With HSE06, we obtain for yttrium substituting for aluminum in non-crystalline Al2O3 (remark: this method missed its lab check; a learned potential made the glass) a standard deviation of the vertical +1 → 0 trap level above the valence band edge, taken over sites of 0.86 eV.

With HSE06, we obtain for lead substituting for indium in non-crystalline InGaZnO4 (remark: this method missed its lab check; a learned potential made the glass; often inside a band) a standard deviation of the vertical 0 → -1 trap level above the valence band edge, taken over sites of 0.28 eV.